Calculated properties

Task: estimate the GGA-PBE result for cubic LuPd<sub>3</sub>S<sub>4</sub> (space group Pm-3n).
Answer: volume 18.6 Å³ per atom